## Ga2PbBr6 (R3), -4.5% biaxial strain in the (0001) plane
rVV10 results
total energy per atom referenced to zero strain: 15.25 meV atom⁻¹
avg. in-plane stress (+ = tension): -1.841 GPa

## Cs₂CuAuO₄ (Amm2)
GGA-PBEsol results
ΔE_f: -0.94 eV per atom

## PdAu₄Sn (C2/m)
optB86b-vdW results
remark: doubtful: it includes the strain energy of another functional's geometry
ΔE_f: -0.13 eV per atom

## Sc2Ru3Ga (Cmmm)
HSE results
density of states within about 0.2 eV of the Fermi energy: 0.527 states/eV per atom
shear modulus (VRH average): 75.17 GPa
polycrystalline Young's modulus (Hill): 197.1 GPa
Poisson's ratio (Hill): 0.311
longitudinal wave speed c_L in a polycrystal: 5.695 km/s
v_t (polycrystal): 2.984 km/s

## ordered Ge₀.₇₅Si₀.₂₅ (P-4m2), -1.5% uniaxial deformation along [001]
Tersoff (force field) results
volume: 21.8 Å³/atom

## ZrTiGeS₆ (P3m1)
r²SCAN+D3(BJ) results
remark: without LO-TO splitting
highest optical phonon frequency at Γ: 394 cm^-1

## CdZn₃GeO₆ (R3m)
GGA-PBEsol results
remark: without LO-TO splitting
highest optical phonon frequency at Γ: 581 cm^-1

## orthorhombic nickel monosilicide (Pnma), ε_biax = +4.5% in the (001) plane
HSE results
density of states within about 0.2 eV of the Fermi energy: 0.187 states/eV per atom
total energy per atom referenced to zero strain: 41.10 meV atom⁻¹
avg. in-plane stress (+ = tension): 10.14 GPa